{"compound": "Ga2TiO5", "space_group": "Cmcm", "method": "HSE06+BSE", "binding energy of the lowest Q = 0 exciton [eV]": 0.814, "photon energy of the first optically allowed exciton resonance [eV]": 4.147, "lowest photon energy hν with α ≥ 10 μm⁻¹ [eV]": 4.004, "reflectivity at 589 nm [%]": 12.83, "index of refraction n for 589 nm light": 2.116}